[DFT (r2SCAN)] LaYBC2 [I4mm]: lattice constant a = 3.798 Å, lattice constant c = 11.05 Å, density = 5.473 g/cm³, mean distance to the nearest neighbour = 1.861 Å, shortest distance between two atoms = 1.474 Å
[hybrid DFT (HSE06)] SrAg2Te2 [P-3m1]: lattice constant a = 4.712 Å, lattice constant c = 7.698 Å, density = 6.265 g/cm³, mean distance to the nearest neighbour = 2.978 Å, shortest distance between two atoms = 2.891 Å